Formula	System	Functional	Remark	Result
bare anatase TiO2(101)	surface Ti atom (bonded to 5 O, and to N of the adsorbate; 0.5 Å below the adsorbate-free surface's top heavy atom) beside the adsorbed product of the step Hf(NMe2)4 → Hf(NMe2)3* + NMe2*, coverage 0.86 per nm²	r2SCAN ΔSCF on r2SCAN+rVV10 geometries	its lab check passed, but had no case like this; its calibration, in a metal, may not carry over; the product may have lower forms; less sure, as electrons probably drifted into a level that the hole pulls down; less sure for a transition metal in a compound	titanium 2p3/2 ionisation energy referred to the adsorbate-free surface's vacuum level after calibration against a single measured line 462.70 eV
(0001) surface of β-Si$_{3}$N$_{4}$ covered by 6.0 NH$_{2}$ and 6.0 NH per nm²	reaction N-H* + SiH4 → N-SiH3* + H2 (first ligand exchange), surface cell area 1.50 nm²	transition-state theory on r2SCAN+rVV10	this method missed its lab check on barriers	log10(k/s⁻¹) from the adsorbed state at 300 °C -0.2; log10(k/s⁻¹) from the adsorbed state at 400 °C 1.5